{"compound": "single O vacancy near where Al₂O₃ meets the As-terminated (001) face of In₀.₅Ga₀.₅As", "system": "1.8 Å from the upper As-terminated (001) face of In₀.₅Ga₀.₅As, interface 1, into amorphous Al₂O₃, 4 Al bonded", "method": "HISS", "remark": "one site in one model; one charge is only metastable; the glass itself may hold the carrier; the same calculation in HSE06 missed its lab check", "transition level above valence band of In0.5Ga0.5As (0/-1) [eV]": 1.46, "transition level above valence band of In0.5Ga0.5As (0/-2) [eV]": 1.27, "transition level above valence band of In0.5Ga0.5As (-1/-2) [eV]": 1.07}
{"compound": "Ga vacancy (V_Ga) near the heterojunction of pseudomorphic In₀.₅Ga₀.₅As with InP(001)", "system": "in In₀.₅Ga₀.₅As, 5.2 Å from interface 1, bonded to 4 As atoms", "method": "TASK", "remark": "one site in one model; one charge is only metastable; the defect moves or rebonds away from this site; the same calculation in HSE06 missed its lab check", "transition level above valence band of In0.5Ga0.5As (+3/+2) [eV]": -0.06}